ordered GaSe₀.₈₇₅S₀.₁₂₅ (Cm, #8), 2D sheet, 1L by DFT-LDA -> electron affinity 4.09 eV
ordered PbS₀.₅Se₀.₅, 2D sheet by DFT (PBEsol) (remark: doubtful) -> electron affinity 3.09 eV
ordered GeS₀.₅Te₀.₅ (Cm, #8), (010) facet, film 8.0 angstroms in thickness by DFT-LDA -> electron affinity 4.22 eV
zinc-blende Si₀.₅Ge₀.₅ (F-43m, #216), (110) facet, slab thickness 4.0 Å, H-passivated by PW91 -> electron affinity 2.73 eV
tetragonal BiOCl (P4/nmm, #129), 2D sheet, 1L by r2SCAN+D4 -> electron affinity 4.57 eV
ordered RbCl₀.₅I₀.₅ (P4/mmm, #123), (110) facet, film 8.8 angstroms in thickness by DFT (PBEsol) -> electron affinity 1.64 eV
Al3AsSb2 (P3m1), (11-20) surface, 6.4 Å film by hybrid DFT (HSE06) -> electron affinity 4.87 eV
cinnabar HgTe (P3121), (10-10) surface, 14.3 Å film by HSE06@PBE -> electron affinity 4.36 eV [observed: HgTe (F-43m): electron affinity = 5.5 eV]
Sb₂Se₃ (Pnma, #62), 2D sheet, thickness of 2 layers by DFT-LDA -> electron affinity 4.49 eV [observed: Sb2Se3 (Pnma): electron affinity = 4.15 eV]
InGaNAs (R3m, #160), (11-20) facet, film 3.7 angstroms in thickness by PBE+D3 -> electron affinity 3.84 eV
2H-WTe₂ (P6₃/mmc, #194), 2D sheet, thickness of 3 layers by DFT (PBE) -> electron affinity 3.68 eV
hexagonal-diamond Ge, (10-10) facet, slab thickness 10.4 Å, H-passivated by DFT (PBE) -> electron affinity 3.58 eV
anatase HfO₂, (100) facet, film 6.0 angstroms in thickness by DFT (PBE) -> electron affinity 2.46 eV [observed: HfO2 (phase not stated): electron affinity = 2.5 eV]
InGaAl₂N₄ (I-4, #82), (100) facet, film 9.0 angstroms in thickness by DFT-LDA -> electron affinity 4.58 eV
WSSe, neutral vacant sulfur site in a sheet, cell size N_atoms = 36 by DFT (PBEsol) (remark: doubtful) -> electron affinity 3.75 eV
ordered Mg₀.₂₅Zn₀.₇₅O (Amm2, #38), (010) facet, film 7.9 angstroms in thickness by DFT (PBE) -> electron affinity 5.78 eV